Na<sub>5</sub>Sm<sub>4</sub>Si<sub>4</sub>O<sub>16</sub>F [I-4, No. 82] was studied in r2SCAN (remark: without LO-TO splitting), where its maximum zone-center phonon frequency (no LO-TO splitting) equals 967 cm-1. TiSe<sub>5</sub> [Cmcm, No. 63] was studied in r²SCAN+rVV10 (remark: without LO-TO splitting), where its maximum zone-center phonon frequency (no LO-TO splitting) equals 346 cm-1.